Calculated properties

With rVV10, we obtain for ZrNbSn2S8 in Pm a DOS near EF (about ±0.4 eV) of 0.231 states/eV per atom.
With N12-SX, we obtain for orthorhombic titanium silicide TiSi in Cmmm a DOS near EF (about ±0.4 eV) of 0.381 states/eV per atom.
With DFT (PBEsol), we obtain for monoclinic In-Ga compound In6Ga in C2/m a DOS near EF (about ±0.4 eV) of 0.393 states/eV per atom.
With hybrid DFT (HSE06), we obtain for La-site Sr in tetragonal lanthanum zinc aluminum silicide LaZnAl2Si in I4mm (substituted fraction x = 1/9) a DOS near EF (about ±0.4 eV) of 0.371 states/eV per atom.
Calculations on Bi-site Sn (9-fold site) in tetragonal barium bismuth oxide Ba7Bi3O2 in I4/mmm (substituted fraction x = 1/6) with BEEF-vdW yield a DOS near EF (about ±0.4 eV) of 0.370 states/eV per atom.
Calculations on triclinic SnAsTe3 in P-1 with DFT (PBEsol) yield a DOS near EF (about ±0.4 eV) of 0.366 states/eV per atom.
With hybrid DFT (HSE06), we obtain for Ca-site La in cubic ordered Ba0.875Ca0.125 in Fm-3m (substituted fraction x = 1/4) a DOS near EF (about ±0.4 eV) of 1.475 states/eV per atom.
Calculations on a neutral In monovacancy in cubic sodium indium germanide NaInGe in F-43m (cell size N_atoms = 24) with DFT (LDA) yield a DOS near EF (about ±0.4 eV) of 0.264 states/eV per atom.